Computed values

| formula | space group | case | method | surface energy [J/m²] |
|---|---|---|---|---|
| rutile CrO2(100) surface | - | 11.1-Å-thick slab | PBE | 0.90 |
| Nb4CN | P21/m | (010) surface, 7.8 Å film | PET-OMAD-S (machine-learned potential) | 2.85 |